DFT results

We ran optB88-vdW//r²SCAN+rVV10 on the reaction WCl4* + H2 → WHCl3* + HCl on amorphous SiO₂ surface of 4.1 OH/nm² carrying the O-WCl₄* product of the WCl₅ step O-H* + WCl₅ → O-WCl₄* + HCl (1.45 nm² cell) (remark: not checked against measurements; one patch of a glass that a learned potential made; the precursor's own reaction is doubtful; the saddle may be that of another motion; the slab has a lower form) and found that its ΔE‡ (from the adsorbed state) is 1.00 eV and its transition-state level, with the zero of energy at the separated reactants is 0.91 eV.
When the reaction Cl* + MoF6 → F* + MoF5Cl on chlorinated monoclinic HfO2(-111), with 2.3 terminal Cl and 6.9 bridging Cl per nm² (1.31 nm² cell) is calculated with r²SCAN+rVV10 (remark: this method missed its lab check on barriers; includes the strain of a crowded layer; the saddle covers only part of the step), the ΔE‡ (from the adsorbed state) is 0.76 eV and the transition-state level, with the zero of energy at the separated reactants is 0.44 eV.
We ran rev-vdW-DF2//r²SCAN+rVV10 on the reaction Hf(NEtMe)4 → Hf(NEtMe)3* + NEtMe* (opening one of the surface's Si-Si bonds; Hf(NEtMe)4 = tetrakis(ethylmethylamido)hafnium) on Cl-capped silicon (100)-(2×1) surface, one Cl on each atom of the dimers (1.18 nm² cell) (remark: r2SCAN+rVV10 missed its lab check on barriers; a higher saddle may lie on the way; a lower path may exist; an electron probably moves on adsorption; crowded by its periodic images) and found that its ΔE‡ (from the adsorbed state) is 3.14 eV.
When the reaction CH3S* + H2O → MeSH + OH* at a full inhibitor layer of methanethiol (bound by MeSH → CH3S* + ½ H2; 6.3 per nm²) on clean Ru(0001) (1.57 nm² cell) is calculated with optB88-vdW//r²SCAN+rVV10 (remark: r2SCAN+rVV10 missed its lab check on layers' densities and losses; a higher saddle may lie on the way), the ΔE‡ (from the adsorbed state) is 1.07 eV and the transition-state level, with the zero of energy at the separated reactants is 0.61 eV.
We ran r²SCAN+rVV10 on the reaction MoO2Cl2 → MoO2Cl2* (between the inhibitors) at a full inhibitor layer of butanoic acid (bound by nPrCOOH → C4H7O2* + ½ H2; 5.6 per nm²), less one molecule per cell, on bare TiN(100) (1.78 nm² cell) (remark: not checked against measurements; the adsorbed precursor is ionized, so this holds only at about one per cell; the top may be a constrained point on the way into the layer) and found that its ΔE‡ (from the adsorbed state) is 0.09 eV.
When the reaction Mo(cht)(CO)2* + H2 → Mo(cht)(CO)(H2)* + CO on β-Si3N4(0001) with 6.0 OH and 6.0 NH per nm², carrying the product of Mo(cht)(CO)3 → Mo(cht)(CO)2* + CO (1.50 nm² cell) is calculated with HSE06-D3(BJ)//r²SCAN+rVV10 (remark: not checked against measurements; a lower path may exist; the precursor's own reaction is doubtful; the slab has a lower form), the ΔE‡ (from the adsorbed state) is 1.57 eV and the transition-state level, with the zero of energy at the separated reactants is 1.48 eV.
We ran rev-vdW-DF2//r²SCAN+rVV10 on the reaction RuCp2 → Ru(C5H5)* + C5H5* (RuCp2 = bis(cyclopentadienyl)ruthenium) on clean amorphous Al₂O₃ (1.11 nm² cell) (remark: r2SCAN+rVV10 missed its lab check on barriers; a lower path may exist; includes a rearrangement of the surface; one patch of a glass that a learned potential made) and found that its ΔE‡ (from the adsorbed state) is 2.64 eV.
We ran rev-vdW-DF2//r²SCAN+rVV10 on the reaction Mo(C6H6)2 → C12H11Mo* + H* (by C-H scission) on (0001) surface of wurtzite CoO bearing 5.7 bridging OH groups per square nanometre, representing cobalt native oxide (1.40 nm² cell) (remark: r2SCAN+rVV10 missed its lab check on barriers; a lower path may exist; this method nearly closes the oxide's gap) and found that its ΔE‡ (from the adsorbed state) is 1.57 eV.
When the reaction Mo(CO)6 → Mo(CO)5* + CO* on W(110), with half a layer of O in threefold hollows (2×1) (1.13 nm² cell) is calculated with rev-vdW-DF2//r²SCAN+rVV10 (remark: r2SCAN+rVV10 missed its lab check on barriers; a bond of the adsorbed molecule is much longer than in the gas), the ΔE‡ (from the adsorbed state) is 0.27 eV.
When the reaction RuO4 → RuO3* + O* on bare Cu(110) (1.08 nm² cell) is calculated with optB88-vdW//r²SCAN+rVV10 (remark: r2SCAN+rVV10 missed its lab check on barriers), the ΔE‡ (from the adsorbed state) is 0.44 eV and the transition-state level, with the zero of energy at the separated reactants is -3.07 eV.